Calculated properties

## CdHg<sub>4</sub>Se<sub>4</sub>Te (space group #8)
PBEsol results
enthalpy of formation: -0.26 eV atom⁻¹

## SrLa (space group #187)
PET-OMat-S (machine-learned potential) results
elastic tensor component C<sub>44</sub>: 7.89 GPa
Poisson's ratio (Voigt–Reuss–Hill average): 0.297
isotropic aggregate V<sub>P</sub>: 2.529 km s⁻¹
S-wave velocity of the polycrystalline material: 1.358 km s⁻¹
Debye temperature from elastic constants: 127.5 K